Calculated properties

1. clean RuAl(110) surface, surface Ru atom (bonded to 6 Al and 4 Ru, and to Al of the adsorbate; level with the adsorbate-free surface's top heavy atom) beside reacted AlMeCl2 (split into CH3AlCl (on Ru) and Cl (on Al and Ru)), coverage 1.00 per nm²: r2SCAN ΔSCF on r2SCAN+rVV10 geometries (remark: its lab check passed, but had no case like this; its calibration, in a metal, may not carry over; other products may be lower) binding energy Eb of the ruthenium 3d5/2 level with respect to the Fermi energy after calibration to one experimental line 278.67 eV
2. bare (0001)-oriented ruthenium surface, surface Ru atom (bonded to 9 Ru, and to W of the adsorbate; 0.2 Å above the adsorbate-free surface's top heavy atom) beside the adsorbed product of the step WF5* → WF4* + F* (earlier: WF6 dissociates at its bond to F), coverage 0.99 per nm²: r2SCAN ΔSCF on r2SCAN+rVV10 geometries (remark: its lab check passed, but had no case like this; the product may have lower forms) binding energy Eb of the ruthenium 3d5/2 level with respect to the Fermi energy after calibration to one experimental line 280.02 eV, Ru 3d5/2 binding energy shift relative to the substrate peak 0.03 eV, Ru 3d5/2 CLS in the initial-state approximation, relative to the substrate peak -0.21 eV, final-state term of ΔEB(Ru 3d5/2) relative to the substrate peak 0.24 eV
3. clean (001)-oriented C54 TiSi2 surface, Ru atom (bonded to 6 C, and to 2 Si and 2 Ti of the surface) of intact adsorbed RuCp2, coverage 0.64 per nm²: r2SCAN ΔSCF on r2SCAN+rVV10 geometries (remark: its lab check passed, but had no case like this; the thin slab distorts; the surface is metastable, as it has a lower form; partly dissociated, with a bond stretched by over 18%; its calibration, in a metal, may not carry over; less sure for a transition metal in a compound) binding energy Eb of the ruthenium 3d5/2 level with respect to the Fermi energy after calibration to one experimental line 280.13 eV